Simulation summary

Compound  Space group  System  experimental value  Method  max. atomic spin moment ms [μ_B]  E_strained − E_unstrained [meV/atom]  Mean in-plane stress (negative in compression) [GPa]
CrF₂  #14  -1.2% isotropic strain within the (100) plane  unstrained CrF2 (P21/c): ordered moment = 3.96 μB (for Cr, 4.2 K)  r2SCAN+rVV10  3.084  0.601  -0.745